Computed values

Compound; Space group; System; Functional; Remark; Result
V3Cr4; #148; +1% [0001] uniaxial strain, lateral dimensions fixed; SG4; -; mean density of states in a window of roughly ±0.4 eV centred on EF 0.911 states/eV per atom
C6H6N2O4S; #9; at a pressure of 3 GPa; r2SCAN+D3(BJ); -; calculated electronic band gap 2.66 eV
CrTa2CN2; I4/mmm; -; DFT (PBEsol); without LO-TO splitting; highest optical phonon frequency at Γ 865 cm-1
Gd2CN2O2; P-3m1; +1.5% biaxial strain in the (0001) plane; PET-OMat-S (machine-learned potential); -; "E(ε) − E(0) 3.581 meV per atom; mean in-plane normal stress in the tension-positive convention 2.561 GPa"